| Crystal | Space group | Case | Functional | Remark | Result | experimental value |
|---|---|---|---|---|---|---|
| HfMoN2 | Pnnm | +1% uniaxial strain along [010], other dimensions held | PET-OMAD-S (machine-learned potential) | - | strain energy 2.152 meV per atom; σ (uniaxial, tension positive) 6.390 GPa | - |
| B1 Ga1 P2 | R3m | - | PBE+D3 | - | average electron effective mass 0.32 m_0 | - |
| Fe4 Ni3 | Immm | - | DFT (PBEsol) | - | DOS within ~0.2 eV of E_F 0.733 states/eV per atom; DOS spin polarization near E_F -40.15 %; highest spin magnetic moment among all atomic sites 2.552 μB | - |
| Al1 Co1 Cu1 Ir1 | F-43m | - | MACE-MPA-0 (machine-learned potential) | - | Hill-averaged shear modulus G_H 68.46 GPa; modulus of elasticity (Hill average) 183.8 GPa; C11 234.1 GPa; C12 173.8 GPa; C44 117.3 GPa; Hill-averaged Poisson ratio 0.342 | - |
| ordered In0.75Ga0.25N | Pm | +2% biaxial strain in the (010) plane, other dimensions held | PET-MAD-S 1.6+D3(BJ) (machine-learned potential) | - | strain energy 12.13 meV per atom; mean in-plane stress σ_∥ (positive = tensile) 6.544 GPa | - |
| K1 Na2 Se3 | Amm2 | - | DFT (PBE) | - | density ρ 2.988 g/cm^3; mean nearest-neighbour distance 2.787 Å; lattice parameter a 5.872 Å; unit cell dimension b 14.47 Å; unit-cell edge length c 8.425 Å; mean first-shell distance at the Se site 2.448 Å | - |
| NbS2 (niobium disulphide) | P63/mmc | - | DFT-LDA | doubtful: it includes the strain energy of another functional's geometry | enthalpy of formation -1.25 eV per atom | NbS2 (phase not stated): formation enthalpy -356 kJ/mol (298.15 K) |
| HfMn6Sn6 | P6/mmm | no spin | DFT (PBE) | doubtful | DOS within ~0.4 eV of E_F 1.731 states/eV per atom | - |
| Cl6 Cs1 Rb1 Tl1 Y1 | F-43m | - | PBE0 | - | calculated electronic band gap 5.68 eV | - |
| ordered Mg0.5Zn0.5O | Cm | +1.5% uniaxial strain along [001] | DFT (PBE) | - | distance from zinc to the furthest atom in its first coordination sphere 2.029 Å; mean transverse strain ε_trans -0.499 % | - |
| ordered Hf0.5Zr0.5O2 | P-4m2 | - | DFT (PBE) | - | total (electronic + ionic) dielectric constant 137.7 | Hf0.5Zr0.5O2 (alloy, mixed orthorhombic/tetragonal): static permittivity 36 (298 K, 10 nm ALD film, oxygen-rich (10 s ozone dose), 1 kHz, zero bias, small-signal capacitance) |
| HfO2 | P42/nmc | at 2.5 GPa | GW (G0W0@PBE) | - | calculated E_g^dir 6.385 eV | HfO2 (phase not stated) at ambient pressure: smallest direct gap 5.9 eV |
| ordered MoS1.5Se0.5 | - | 2D sheet, -0.5% biaxial strain in its plane | HSE06@PBE | - | calculated electronic band gap 2.29 eV | - |
| Ga2CS | P3m1 | +2.4% biaxial strain in the (10-10) plane | DFT (PBEsol) | doubtful | mean nearest-neighbour distance 2.097 Å; d_min(Ga–first shell) 1.991 Å; distance from gallium to the furthest atom in its first coordination sphere 2.071 Å | - |
| Ta | Im-3m | +3% biaxial strain in the (110) plane | TPSS | - | DOS within ~0.2 eV of E_F 1.423 states/eV per atom; average electron speed at the Fermi level 5.586 10⁵ m/s; mean in-plane stress σ_∥ (positive = tensile) 7.590 GPa | - |
| MgTiO3 (magnesium metatitanate) | R-3c | - | SevenNet-0 (machine-learned potential) | - | Hill-averaged shear modulus G_H 87.71 GPa; modulus of elasticity (Hill average) 228.1 GPa; C11 354.3 GPa; C12 176.0 GPa; C13 112.8 GPa; C33 249.4 GPa | - |
| Co6 Cr1 Ge6 | P6/mmm | - | DFT (PBE) | - | calculated band gap on the k-point mesh, which may exceed the true gap (0 if below 0.1 eV) 0.00 eV | - |
| Ge2 Pb5 Si5 | P3m1 | at 8 GPa | DFT-LDA | - | ΔV/V_0 -11.25 % | - |
| NaLaHf2O6 | I-42m | at 4 GPa | PET-OMAD-S (machine-learned potential) | - | atomic volume 12.9 Å3/atom | - |
| yttrium hafnate pyrochlore | - | - | DFT (PBEsol) | - | calculated E_g^dir 3.295 eV | - |
| ordered Cd0.5Hg0.5Br2 | C2/m | on the lattice of CdHgCl4 | GLLB-SC | doubtful | reciprocal of the direction-averaged inverse hole effective mass 0.811 m_0 | - |
| Cd3 In3 Y2 | P-6m2 | - | DFT (PBEsol) | - | enthalpy of formation -0.11 eV per atom | - |
| rutile vanadium dioxide | P42/mnm | - | DFT (PBE) | - | DOS within ~0.2 eV of E_F 0.511 states/eV per atom; DOS spin polarization near E_F 96.66 %; highest spin magnetic moment among all atomic sites 1.051 μB | - |
| NbAs2 (niobium diarsenide) | C2/m | started as C2 | PET-MAD-S 1.6 (machine-learned potential) | - | Hill-averaged shear modulus G_H 72.76 GPa; modulus of elasticity (Hill average) 179.2 GPa; relative energy vs. the C2/m polymorph 0.00 meV per atom | - |
| Br1 Pb1 S2 Sb1 | C2/m | - | r2SCAN+rVV10 | - | K_0 33 GPa | - |
| Co3 Ge2 Si1 Ti3 | P-6 | +1.5% shear strain between [11-20] and [1-100] | r2SCAN+rVV10 | - | DOS within ~0.2 eV of E_F 0.696 states/eV per atom | - |
| Ge1 Hf2 O8 Sn1 | C2/m | - | DFT (PBE) | - | enthalpy of formation -2.28 eV per atom | - |
| Ti2Cl3I3 | Amm2 | - | DFT (r2SCAN) | doubtful: it includes the strain energy of another functional's geometry | enthalpy of formation -1.50 eV per atom | - |
| O8 Sn3 Ti1 | Pmmm | on the lattice of HfSn3O8 | DFT (r2SCAN) | - | calculated E_g^dir 1.258 eV | - |
| S1 Sn3 Te2 | P-3m1 | P-3m1 order with 33% unlike pairs | DFT (PBE) | - | atomic volume 30.0 Å3/atom | - |
| BAlSb2 | P-4m2 | - | PBEsol0 | - | calculated electronic band gap 1.20 eV | - |
| Al2 Ga1 In1 O6 | P-3m1 | - | DFT (PBEsol) | - | θ_D^el 633.9 K | - |